Computed values

r2SCAN+rVV10 gives a-Zr0.61Hf0.39O0.8N0.8 (remark: a learned potential made the glass; this method failed its lab check; its conductivities tend to be low) a κAF at 300 K of 0.877 W/(m K) and a thermal diffusivity coefficient at 300 K of 0.366 mm²/s.

r2SCAN+rVV10 predicts that amorphous 68.3SnO2-24.2In2O3-7.5WO3 (mol%) (remark: a learned potential made the glass; this method failed its lab check; its conductivities tend to be low) has a κAF at 300 K of 0.748 W/(m K) and a thermal diffusivity coefficient at 300 K of 0.312 mm²/s.

r2SCAN+rVV10 gives a-Si0.66Ca0.34O1.087N0.382 (remark: a learned potential made the glass; this method failed its lab check; its conductivities tend to be low) a κAF at 300 K of 0.895 W/(m K) and a thermal diffusivity coefficient at 300 K of 0.441 mm²/s.

r2SCAN+rVV10 predicts that amorphous 68.4SiO2-13.2Al2O3-10.5Na2O-7.9B2O3 (mol%) (remark: a learned potential made the glass; this method failed its lab check; its conductivities tend to be low) has a κAF at 300 K of 0.793 W/(m K) and a thermal diffusivity coefficient at 300 K of 0.445 mm²/s.